First-principles data

Crystal & Case & Functional & Remark & Lowest single-step vacancy migration energy, charge state +2 [eV] \\
\hline
oxygen vacancy in low-density amorphous InGaZnO4 (5.53 g/cm³) & mean over 3 sites with 1 In + 1 Ga + 1 Zn around the O site & HSE06 & a learned potential made the glass; not checked against measurements & 0.53 \\